Formula  Space group  System  Functional  Remark  Result
diamond cubic Si  Fd-3m  Ni on Si's site, net spin 0 μB at charge 0 and 1 μB at charge -1  r2SCAN meta-GGA  the spin is unsure; the carrier changes its orbital on the way; from an extrapolated curve; such barriers missed their lab check, and real ones can be far lower  classical electron capture barrier at charge 0 from the configuration coordinate diagram 0.11 eV
[AlMe2Cl]2 adsorbed on hydroxylated α-Al2O3(0001), with 15.3 bridging OH per nm²  -  coverage 0.73 per nm², intact  rev-vdW-DF2//r2SCAN+rVV10  not checked against measurements; partly dissociated, with a bond stretched by over 18%  adsorption energy E_ads (negative = exothermic) -1.40 eV
H₂* dissociation to 2 H* on Mo(110) pre-covered with 3.6 Br atoms/nm²  -  1.12 nm² cell  rev-vdW-DF2  -  dTS(H–H) of the breaking bond 1.12 Å; magnitude of the TS imaginary frequency with the slab atoms held fixed 913 cm-1; total net Bader charge of the adsorbed species in the TS geometry -0.35 e; ZPVE correction to the forward barrier height -0.09 eV
amorphous oxide with a metal composition of In:Ga:Zn = 1:1:4  -  O atom (bonded to 1 Ga and 2 Zn; 2.94 Å from the defect) at an O vacancy (charge 0; the missing O was bonded to 2 Ga and 1 Zn; nearest metals Ga at 1.4 Å, Ga at 1.6 Å, Zn at 1.7 Å, Ga at 3.1 Å and Ga at 3.5 Å)  LAK on r2SCAN geometries  such values missed their lab check; a learned potential made the glass; the sign means little, as η is near 1  C_Q(¹⁷O) -3.57 MHz
AlMe3 adsorbed on GaN(10-10), with one F on each top Ga and one H on each top N  -  coverage 1.01 per nm², intact  HSE06-D3//r2SCAN+rVV10  not checked against measurements; at best metastable, as a reacted form is lower in r2SCAN+rVV10  adsorption energy with respect to half a free trimethylaluminium dimer -0.61 eV
monoclinic HfO₂  P2₁/c  v_O, on the O site with 4 Hf neighbours at a mean 2.20 Å, net spin 1 μB at charge -1 and 2 μB at charge -2  r2SCAN meta-GGA  the spin is unsure; one charge would lose its carrier to a band; such values missed their lab check  relaxation energy in charge state -1, from the equilibrium geometry of charge state -2 0.59 eV; Huang–Rhys S of the final charge state -1 after a vertical transition at the geometry of charge state -2 15; effective phonon energy ħΩ in charge state -1, along the -1/-2 configuration coordinate 26 meV; effective phonon energy ħΩ in charge state -2, along the -1/-2 configuration coordinate 23 meV
wurtzite-structure Al₀.₆₇Sc₀.₃₃N with 4.17% of its cation sites occupied by Y  -  stress-free, one quasi-random Al30Sc16Y2N48 cell, uniform polarization reversal through the layered hexagonal structure  r2SCAN+rVV10  not checked against measurements  barrier height for polarization switching 88.9 meV per formula unit; reaction energy of polarization switching, E_final − E_initial, without dopant rearrangement 1.3 meV per formula unit
In-Ga-O in the amorphous phase (In:Ga at. ratio 1:5)  -  Ga atom (bonded to 4 O; 3.40 Å from the defect) at interstitial H (charge +1; as a hydroxyl; nearest metals Ga at 2.4 Å, Ga at 2.5 Å, In at 2.5 Å, Ga at 2.8 Å and Ga at 2.9 Å)  r2SCAN meta-GGA  not checked against measurements; a learned potential made the glass; without the cell's charged background, about 0.2 eV higher per unit of positive charge; with the core hole its sign may differ  initial-state Ga 1s binding energy relative to the average for gallium in the defect-free film 0.40 eV; ΔEB(Ga 1s, initial state) with respect to the same site in the defect-free cell 0.18 eV